Calculated properties

- HfPd [P21/m]: HSE12s electronic density of states near the Fermi level (within about 0.2 eV) 0.514 states/eV per atom, average Fermi velocity 3.783 10⁵ m/s
- tetragonal ScPt5Al2 [I4/mmm, #139], in the YPt5Al2 lattice: PBEsol electronic density of states near the Fermi level (within about 0.2 eV) 0.214 states/eV per atom
- Sc2TeSe [R-3m]: r2SCAN-L electronic density of states near the Fermi level (within about 0.2 eV) 0.595 states/eV per atom, average Fermi velocity 3.066 10⁵ m/s, total-energy difference E − E_P63/mmc 55.85 meV/atom
- cubic Cd3GeN [Pm-3m, #221], in the Mg3GeN lattice: N12 electronic density of states near the Fermi level (within about 0.2 eV) 0.386 states/eV per atom
- rhombohedral Pb7Si3 [R3m, #160]: BEEF-vdW electronic density of states near the Fermi level (within about 0.2 eV) 0.460 states/eV per atom
- orthorhombic AgLaY [Cmcm, #63], in the MgLaY lattice: PBEsol electronic density of states near the Fermi level (within about 0.2 eV) 1.224 states/eV per atom
- cubic Zn2Si [Fm-3m, #225]: LDA+SOC electronic density of states near the Fermi level (within about 0.2 eV) 0.226 states/eV per atom, average Fermi velocity 10.24 10⁵ m/s
- ZrMo3N2 [Amm2]: r2SCAN electronic density of states near the Fermi level (within about 0.2 eV) 0.591 states/eV per atom
- hexagonal PdRh3 [P-6m2, #187]: HSE03 electronic density of states near the Fermi level (within about 0.2 eV) 1.422 states/eV per atom, average Fermi velocity 3.602 10⁵ m/s
- cubic MgScPtAu [F-43m, #216], in the MgScPtCu lattice: r2SCAN electronic density of states near the Fermi level (within about 0.2 eV) 0.417 states/eV per atom, average Fermi velocity 9.284 10⁵ m/s, ħω_p (directional average) 7.321 eV, directionally averaged resistivity–mean free path product 8.358 10⁻¹⁶ Ω m²
- trigonal indium(I) selenide (In2Se) [P-3m1, #164], in the In2Te lattice: r2SCAN+D3(BJ) electronic density of states near the Fermi level (within about 0.2 eV) 0.208 states/eV per atom
- orthorhombic PdAu5 [Cmmm, #65], in the NiAu5 lattice: HISS electronic density of states near the Fermi level (within about 0.2 eV) 0.213 states/eV per atom